Simulation summary

According to r2SCAN, NiAs-type magnesium telluride in P6$_{3}$/mmc (temperature: 300, carriers: electrons, doping: 19) has a ratio of the best axis's peak power factor with electrons at 300 K by AMSET to the worst axis's at that doping of 1.4, a peak figure of merit with electrons at 300 K for an assumed lattice of 0.30, an electrons' deformation potential of 1.2 eV and an electronic permittivity, as AMSET was given it of 7.6. At the HSE06+D3 level, a neutral S vacancy (VS) in GeSb$_{2}$S$_{4}$ in R$\bar{3}$m shows a change of the net moment by a vacancy of 0.00 μB. At the r2SCAN level, Zr$_{3}$C$_{2}$ in R$\bar{3}$m shows a largest atomic moment of 0.10 μB, a magnetisation of 0.00 T, a size of the spin polarisation at Fermi level of 0.00 % and a lead of parallel spins over the best other order of -13 meV per magnetic atom. At the r2SCAN level, the (11$\bar{2}$3) facet of Ta$_{2}$Cr$_{3}$Si in P6$_{3}$/mmc (non-spin-polarized) shows a surface energy of 3.5 J/m².